DFT results

Within ωB97X-D3(BJ), gaseous Y(NCO)3⁻ (doublet, anion of: tris(isocyanato)yttrium) is found to have a Hirshfeld charge on Y of 0.52 e, a Hirshfeld charge on each isocyanato ligand of -0.51 e, an integrated spin density on the Y atom (Hirshfeld partitioning) of 0.92 and a Hirshfeld spin population on each isocyanato ligand of 0.03.